Calculated properties

formula & system & theory & remark & result \\
\hline
self-diffusion along the symmetrical Σ9 (221)[1-10] tilt boundary in face-centered cubic aluminum & - & r²SCAN & this method missed its lab check & activation energy including any defect formation (along [1-10]) 0.88 eV; activation energy including any defect formation (along [11-4]) 0.88 eV; activation energy in the easiest direction minus the bulk's -0.63 eV \\
Mo self-diffusion along the Σ13 (510)[001] symmetric tilt grain boundary in bcc Mo & - & GGA-PBEsol & the same calculation in r2SCAN missed its lab check; may depend on the cell's width & activation energy including any defect formation (along [1-50]) 3.64 eV; activation energy in the easiest direction minus the bulk's -2.31 eV \\
O diffusion along the Σ9 (114)[1-10] symmetric tilt grain boundary in fcc Rh & - & GGA-PBEsol & the same calculation in r2SCAN missed its lab check & activation energy including any defect formation (along [1-10]) 1.00 eV; activation energy including any defect formation (along [22-1]) 1.72 eV; activation energy in the easiest direction minus the bulk's -0.48 eV; activation energy in the easiest direction minus the bulk's, plus the segregation energy -1.78 eV \\
S diffusion in the Cu bulk & - & RPBE & the same calculation in r2SCAN missed its lab check & activation energy including any defect formation 1.28 eV \\
Ru self-diffusion along the (11-21)[1-100] symmetric tilt grain boundary in hcp Ru & - & RPBE & the same calculation in r2SCAN missed its lab check & activation energy including any defect formation (along [1-100]) 2.88 eV; activation energy including any defect formation (along [11-2-6]) 2.99 eV; activation energy in the easiest direction minus the bulk's -2.02 eV \\
Mn diffusion along the coincidence interface of Cu(111) with Ti-terminated TiN(111) & matched at 4:3 surface cells, rotated by 30°, TiN strained by -2.4% and -2.4% & GGA-PBEsol & the same calculation in r2SCAN missed its lab check; an idealized interface & activation energy including any defect formation (along [-101]) 1.74 eV; activation energy including any defect formation (along [1-21]) 1.74 eV \\
intergranular diffusion of Pd along the Σ9 (221)[1-10] symmetric tilt boundary in fcc Au & - & GGA-PBEsol & the same calculation in r2SCAN missed its lab check & activation energy including any defect formation (along [1-10]) 1.31 eV; activation energy including any defect formation (along [11-4]) 1.32 eV \\
GB diffusion of Te in the Σ5 (210)[001] symmetric tilt GB of fcc Ag & - & GGA-PBEsol & the same calculation in r2SCAN missed its lab check & activation energy including any defect formation (along [1-20]) 0.89 eV \\
W self-diffusion along the Σ3 (111)[1-10] symmetric tilt grain boundary in bcc W & - & RPBE & the same calculation in r2SCAN missed its lab check & activation energy including any defect formation (along [1-10]) 2.02 eV; activation energy including any defect formation (along [11-2]) 2.02 eV; activation energy in the easiest direction minus the bulk's -2.86 eV \\